Simulation summary

1. germanium and cerium co-doped ZrO₂, monoclinic P21/c polymorph, 3.12% and 3.12% of cation sites respectively, unstressed, disorder represented by a single Zr₃₀GeCeO₆₄ quasirandom cell: GGA-PBEsol mean static permittivity (at fixed strain) 21.0, lowest principal static permittivity (at fixed strain) 17.6, middle principal static permittivity (at fixed strain) 21.5, highest principal static permittivity (at fixed strain) 23.8